Simulation summary

Q: What does DFT-HSE06 give for Sn2Si4C5Ge (space group Pmm2) (at 5 GPa)?
A: The calculated band gap is 0.00 eV.

Q: What does vdW-DF2 give for Ba<sub>4</sub>SnGe<sub>3</sub>O<sub>12</sub> (space group P1) (+2% equibiaxial strain in (001), other strain components zero)?
A: The calculated band gap is 2.92 eV.

Q: What does PBEsol+DMFT give for Fe<sub>4</sub>AuGeC<sub>2</sub> (space group P-6m2)?
A: The calculated band gap is 0.00 eV.

Q: What does r2SCAN+rVV10 give for WMoAs2Br2 (space group P3m1)?
A: The calculated band gap is 0.66 eV.

Q: What does DFT-HSE06 give for Pb<sub>3</sub>CdSe<sub>2</sub>Te<sub>2</sub> (space group R-3m) (under biaxial strain of +0.75% in the (11-20) plane)?
A: The calculated band gap is 1.02 eV.

Q: What does DFT-r2SCAN give for Bi<sub>2</sub>CN<sub>2</sub>O<sub>2</sub> (space group P-3m1) (constrained to the Y<sub>2</sub>CN<sub>2</sub>O<sub>2</sub> lattice)?
A: The calculated band gap is 2.13 eV.

Q: What does DFT-r2SCAN give for Au<sub>2</sub>HPSe<sub>4</sub> (space group P1)?
A: The calculated band gap is 1.62 eV.

Task: estimate the DFT (LDA) result for Ti<sub>2</sub>AlC MAX phase (uniaxially strained by +1% along [0001]).
Answer: calculated band gap 0.00 eV
In experiments on unstrained Ti2AlC (MAX phase, P63/mmc), the band gap is 0 eV (a metal, no gap).